Simulation summary

| Formula | Symmetry | Method | Shear modulus [GPa] | Elastic modulus (E) [GPa] |
|---|---|---|---|---|
| cubic Sc-Zr-Pd compound ScZrPd2 | Fm-3m, #225 | r²SCAN | 29 | 81 |